TaNbP2 (Imm2), Zr substituting for Ta, 1 in 9
functional: PBEsol
substitution energy: -0.4 eV